DFT results

When PbTa2O6 (space group P4/mmm) is calculated with optB88-vdW (remark: without LO-TO splitting), the ω$_{max}$(Γ) is 877 1/cm.
When V6GaN (space group R-3) is calculated with MACE-MPA-0 (machine-learned potential) (remark: without LO-TO splitting), the ω$_{max}$(Γ) is 458 1/cm.
When BeMg$_7$S$_6$Se$_2$ (space group P3m1) is calculated with PET-MAD-S 1.6 (machine-learned potential) (remark: without LO-TO splitting), the ω$_{max}$(Γ) is 611 1/cm.
When ordered ZnS$_{0.5}$Te$_{0.5}$ (space group R3m) is calculated with PBEsol (remark: without LO-TO splitting), the ω$_{max}$(Γ) is 298 1/cm.
When ScNi2 (space group Fd-3m) (at 2.5 GPa) is calculated with PET-MAD-S 1.6 (machine-learned potential) (remark: without LO-TO splitting), the ω$_{max}$(Γ) is 343 1/cm.
We ran PET-OMAD-S (machine-learned potential) on Tl$_2$GeI$_4$ (space group I4/mmm) (remark: without LO-TO splitting) and found that its ω$_{max}$(Γ) is 99 1/cm.
We ran CAM-B3LYP on Cd5SeTe4 (space group I-4m2) (remark: without LO-TO splitting) and found that its ω$_{max}$(Γ) is 177 1/cm.
When NaC9H7O7 (space group P-1) (-1.5% uniaxial strain along [001], other dimensions held) is calculated with PBEsol (remark: doubtful: the cell isn't fully relaxed; without LO-TO splitting), the ω$_{max}$(Γ) is 3353 1/cm.
We ran PET-OMat-S (machine-learned potential) on Sc2MnMoO6 (space group R3) (remark: without LO-TO splitting) and found that its ω$_{max}$(Γ) is 608 1/cm.
When TaW$_3$Co$_8$ (space group P$\bar{4}$m2) is calculated with PBEsol (remark: without LO-TO splitting), the ω$_{max}$(Γ) is 416 1/cm.
When C10H14FeN4O12 (space group P-1) (at 8 GPa) is calculated with rVV10 (remark: without LO-TO splitting), the ω$_{max}$(Γ) is 3409 1/cm.
When C$_4$H$_{16}$Cl$_4$FeN$_2$ (space group P2$_1$/c) is calculated with r2SCAN+D3(BJ) (remark: without LO-TO splitting), the ω$_{max}$(Γ) is 3375 1/cm.
When Sn$_2$ZnS$_3$ (space group I4/mmm) is calculated with r2SCAN+rVV10 (remark: without LO-TO splitting), the ω$_{max}$(Γ) is 332 1/cm.
When CoPt2Cu (space group P4/mmm) is calculated with SevenNet-0 (machine-learned potential) (remark: without LO-TO splitting), the ω$_{max}$(Γ) is 191 1/cm.
We ran SevenNet-0 (machine-learned potential) on AgCu4NiSn2 (space group Pm) (remark: without LO-TO splitting) and found that its ω$_{max}$(Γ) is 211 1/cm.
When MoNi$_2$ (space group P6/mmm) is calculated with MACE-MPA-0 (machine-learned potential) (remark: without LO-TO splitting), the ω$_{max}$(Γ) is 288 1/cm.
We ran PBEsol on TiMnIr$_6$ (space group P$\bar{6}$m2) (remark: without LO-TO splitting) and found that its ω$_{max}$(Γ) is 276 1/cm.
When Na$_2$MgH$_4$ (space group I4/mmm) is calculated with HSE06 (remark: without LO-TO splitting), the ω$_{max}$(Γ) is 1501 1/cm.
We ran r2SCAN on Y$_3$Ir$_3$Sn (space group Cmcm) (remark: without LO-TO splitting) and found that its ω$_{max}$(Γ) is 196 1/cm.
We ran MACE-MPA-0 (machine-learned potential) on Zr$_2$Nb$_3$CrN$_6$ (space group P3m1) (remark: without LO-TO splitting) and found that its ω$_{max}$(Γ) is 490 1/cm.
We ran AM05 on Li$_8$Hg (space group I4/mmm) (remark: without LO-TO splitting) and found that its ω$_{max}$(Γ) is 359 1/cm.
When MgIn$_2$SiO$_6$ (space group R$\bar{3}$) is calculated with PBEsol (remark: without LO-TO splitting), the ω$_{max}$(Γ) is 720 1/cm.
We ran PBEsol on CaPt$_2$ZnSn (space group P4/nmm) (remark: without LO-TO splitting) and found that its ω$_{max}$(Γ) is 220 1/cm.
When beta-tetrathiafulvalene (C$_6$H$_4$S$_4$) (at 1 gigapascals) is calculated with PET-OMat-S+D3(BJ) (machine-learned potential) (remark: without LO-TO splitting), the ω$_{max}$(Γ) is 3175 1/cm.